Simulation summary

HSE gives Cd5SeS4 in R3m (remark: or more) a HSE06 hole effective mass along the heaviest direction of 50 m₀.
HSE gives Ca3Hg2Se5 in I-4m2 (remark: or more) a HSE06 hole effective mass along the heaviest direction of 50 m₀.
HSE gives HfSe2S in P2_1/m (remark: or more) a HSE06 hole effective mass along the heaviest direction of 50 m₀.